DFT results

formula	case	theory	remark	emission linewidth at 0 K for electron capture by the +2 charge state [eV]
monoclinic hafnium(IV) oxide	Br substitutional on O, 3-coordinate O site, mean O–Hf bond length 2.08 Å, spin-only moments 1 μB (charge +2) and 0 μB (charge +1)	HISS	it has rearranged away from the named sites; one charge is never the lowest (negative U); such values missed their lab check	0.55